Q: What does r2SCAN+rVV10 give for CoTeBr (P2_1/m, no. 11)?
A: The directionally averaged hole effective mass (harmonic mean) is 1.542 m_0, the Voigt–Reuss–Hill shear modulus is 19.70 GPa, the VRH-averaged elastic modulus E is 49.70 GPa and the Hill-averaged Poisson ratio is 0.262.

Task: estimate the WC result for Li6MoO6 (R-3, no. 148).
Answer: directionally averaged hole effective mass (harmonic mean) 2.265 m_0

Q: What does TASK give for RbZn2I5 (C2, no. 5)?
A: The directionally averaged hole effective mass (harmonic mean) is 1.341 m_0.

Q: What does DFT (PBEsol) give for Sr2NaO2I (R-3m)?
A: The directionally averaged hole effective mass (harmonic mean) is 0.562 m_0, the Voigt–Reuss–Hill shear modulus is 10.56 GPa, the VRH-averaged elastic modulus E is 29.39 GPa, the single-crystal elastic constant C11 is 79.89 GPa and the single-crystal elastic constant C12 is 33.04 GPa.

Task: estimate the DFT (PBEsol) result for LuZn2SbO6 (R3, no. 146).
Answer: directionally averaged hole effective mass (harmonic mean) 2.461 m_0, Voigt–Reuss–Hill shear modulus 69.48 GPa, VRH-averaged elastic modulus E 182.8 GPa, single-crystal elastic constant C11 284.3 GPa and single-crystal elastic constant C12 139.1 GPa

Task: estimate the DFT (PBEsol) result for YScAl4N6 (Pm) (-1.2% uniaxial strain along [001]).
Answer: directionally averaged hole effective mass (harmonic mean) 0.420 m_0, total energy per atom referenced to zero strain 2.139 meV/atom and uniaxial stress (tension positive) -5.578 GPa

Task: estimate the DFT-LDA result for rhombohedral perovskite potassium niobium oxide ((11-20) plane strained biaxially by -1.5%) (remark: doubtful).
Answer: directionally averaged hole effective mass (harmonic mean) 1.449 m_0

Q: What does DFT (PBEsol) give for La2AgAuO4 (P-1, no. 2) (uniaxially strained by +2% along [010])?
A: The directionally averaged hole effective mass (harmonic mean) is 0.746 m_0, the total energy per atom referenced to zero strain is 1.732 meV/atom and the uniaxial stress (tension positive) is 1.638 GPa.